zircon-type ZrSiO₄, (110) in-plane biaxial strain of +2%, no out-of-plane cell relaxation by HSEsol => theoretical direct band gap 6.470 eV